formula	symmetry	case	method	mean electron effective mass [electron masses]
monoclinic InGa$_2$Te$_3$	Cm, #8	two-dimensional (2D) nanosheet, 1L	rVV10	0.24